Simulation summary

Compound, Space group, System, Functional, Remark, Result
I4/mcm Zr2Si(001) on Fm-3m NaF(100), -, -, r²SCAN+rVV10, this method failed a lab check: work of separation, interface separation energy 0.549 J/m^2
P63/mmc Ti3AlC2(0001) on Pna21 MgSiN2(010), -, -, r²SCAN+rVV10, -, minimum interfacial distance 2.05 Å; interface dipole Δ 1.63 eV
Imma BaAg2(011) on Pnnm PtGe2(010), -, -, r²SCAN+rVV10, -, interface separation energy 1.54 J/m^2; minimum interfacial distance 2.66 Å; contact potential difference (CPD) -2.37 eV
TiN(001) on Ta2C(01−11) (anti-CdI2 structure), -, -, r²SCAN+rVV10, -, work of interfacial separation per unit area 2.90 J/m^2; Wad (capped at 2γ_metal) 2.90 J/m^2; Young contact angle θY 51.3 °; interfacial distance 2.11 Å
Ca₄PbTi₃O₁₂, No. 2, partner: Ag(001), r²SCAN+rVV10, -, adhesion energy per unit area on Ag(001) calculated with r2SCAN+rVV10 1.47 J/m^2; adhesion-to-cohesion ratio for contact with silver (001) at the r²SCAN-rVV10 level 0.57
orthorhombic WTe₂(001) deposited on hexagonal GaN(10-10), -, -, r²SCAN+rVV10 with HSE06 band edges, this method failed a lab check: a barrier's change between two metals on one substrate, electron Schottky barrier 1.55 eV; hole Schottky barrier 1.65 eV
monoclinic CuAl(11-2) grown on cubic AlSb(110), -, -, r²SCAN+rVV10, this method failed a lab check: work of separation, interface separation energy 1.41 J/m^2
cubic DyH₂(111) deposited on trigonal MgO₂H₂(0001), -, -, r²SCAN+rVV10 with HSE06 band edges, this method failed a lab check: a barrier's change between two metals on one substrate; 4f levels left out, electron Schottky barrier 2.77 eV; hole Schottky barrier 3.77 eV